monoclinic HfO2 in P21/c, In on Hf's site next to Nb on Hf's site, charge -1, spin 1/2, about C1 symmetry, nucleus: Hf with 7 O at 2.05 to 2.25 Å, 3.3 Å from the atom with the most spin by r2SCAN on HSE06 geometries -> spin density integrated over the atom's Voronoi cell 0.000 electrons
4H-SiC in P63mc, interstitial Si, 4H polytype, charge +1, spin 1/2, about C1 symmetry, nucleus: Si with 4 C at 1.82 to 2.03 Å and 1 Si at 2.35 Å, 3.43 Å from the atom with the most spin by DD-PBE0 on HSE06 geometries (remark: this charge is never the stable one; probably depends on the cell's size; sensitive to the k-mesh) -> spin density integrated over the atom's Voronoi cell 0.066 electrons